[r²SCAN+rVV10] amorphous HfO2 surface bearing 6.7 OH groups per nm², reaction SiMe3(NEt2) → SiMe3* + NEt2* (with one of the surface's OH pulled off it and onto the Si, so that the unit has no bond to the surface; SiMe3(NEt2) = (diethylamino)trimethylsilane), lateral cell area: 1.19 nm² (remark: a product has no bond to the surface, and might desorb; one patch of a glass that a learned potential made): newly formed Si-O bond length in the product = 1.65 Å, newly formed N-Hf bond length in the product = 2.18 Å